First-principles data

When monoclinic lanthanum tantalate (P21/c) is calculated with r2SCAN, the mean distance from the La site to its 6 nearest neighbours is 2.440 Å.

We ran r2SCAN on monoclinic lanthanum scandium indium nitride (LaSc4InN6) (C2/m) and found that its mean distance from the La site to its 6 nearest neighbours is 2.474 Å.

We ran LDA on monoclinic lanthanum scandium indium nitride (La2Sc2InN5) (C2/m) and found that its mean distance from the La site to its 6 nearest neighbours is 2.504 Å.

We ran PBE on YLaSi2O7 (C2) and found that its mean distance from the La site to its 6 nearest neighbours is 2.446 Å.

When monoclinic La2GeSiO7 (Cm) is calculated with PBEsol, the mean distance from the La site to its 6 nearest neighbours is 2.406 Å.